Simulation summary

Calculations on one impact of a neutral 50 eV Ne atom on clean Si(100) surface with the p(2×2) buckled-dimer reconstruction (normal incidence, impact line 1.79 Å from a top Si atom and 0.84 Å from another Si atom 1.4 Å below the top, slab at 0 K) with PBEsol on r²SCAN geometries (remark: not checked against measurements; not converged with the k-mesh; one trajectory, not a mean) yield a residual energy change of the relaxed slab with the Ne and everything it emitted, at rest, versus the pristine slab and the isolated projectile of 7.77 eV.